{"compound": "ilmenite-type SnMgO₃", "method": "HSE06+D3", "computed least direct gap [eV]": 4.98, "density [g/cm³]": 5.78}
{"compound": "Sn₁₁SiO₂₄", "space_group": "#65", "method": "HSE06", "density [g/cm³]": 6.81, "energy above competing phases [meV/atom]": 56}